{"compound": "wurtzite CdSe", "space_group": "P63mc", "system": "(10-10) surface, 7.4 Å film", "method": "LDA", "ionization energy [eV]": 5.80, "lab value": "CdSe (wurtzite, P63mc): ionisation energy = 6.62 eV (photothreshold)"}